{"compound": "VMoNi₄", "space_group": "C2/m", "system": "(100) face, 8.4 Å film", "method": "PBEsol", "remark": "doubtful: it includes the strain energy of another functional's geometry", "specific surface energy [J m-2]": 2.6}